According to r2SCAN meta-GGA, the (11-20) Y7ZrW4N16 surface (space group #166) has a γ_surf of 1.3 J m-2.
At the r2SCAN meta-GGA level, the (11-23) Li2Ca2Cu3Zn12 surface (space group #166) shows a γ_surf of 1.1 J m-2.
According to r2SCAN meta-GGA, the (11-3) surface of Fe2CoNi (space group P2/m) has a γ_surf of 2.3 J m-2.
According to r²SCAN+rVV10, the (201) SrCd2Sb2 surface (space group #62) (remark: perhaps lowered by a distortion) has a γ_surf of 0.6 J m-2.
According to r²SCAN+rVV10, the (103) ordered Mg0.5Cd0.25Zn0.25Se surface (space group #121) has a γ_surf of 0.7 J m-2.
At the r²SCAN+rVV10 level, the (001) Cs2HgZn2SnTe6 surface (space group #15) shows a γ_surf of 0.2 J m-2.
According to r²SCAN+rVV10, the (021) Rb2TlP7 surface (space group #9) has a γ_surf of 0.3 J m-2.
According to r2SCAN meta-GGA, the (0001) BaLa2Si2S2 surface (space group #166) has a γ_surf of 0.9 J m-2.
According to DFT (PBEsol), the (11-21) SrAg4Au surface (space group #187) has a γ_surf of 0.9 J m-2.
At the r²SCAN+U level, the (0001) NiSiO3 surface (space group #148) shows a γ_surf of 1.1 J m-2.
At the r2SCAN meta-GGA level, the (11-23) Zr6SiB11 surface (space group #189) shows a γ_surf of 2.7 J m-2.
According to r2SCAN meta-GGA, the (01-12) BaMg2N2 surface (space group #164) has a γ_surf of 0.7 J m-2.
At the r²SCAN+rVV10 level, the (02-21) surface of MgCdS2 (space group R3m) shows a γ_surf of 0.7 J m-2.
According to r2SCAN meta-GGA, the (10-1) RbLu7Ga6Si2O24 surface (space group #5) has a γ_surf of 1.1 J m-2.
At the r²SCAN+U level, the (10-17) Fe3RhO6 surface (space group #146) (remark: may be polar) shows a γ_surf of 1.6 J m-2.
According to r²SCAN+rVV10, the (001) SmHgW2O8 surface (space group #2) (differently terminated) has a γ_surf of 0.7 J m-2.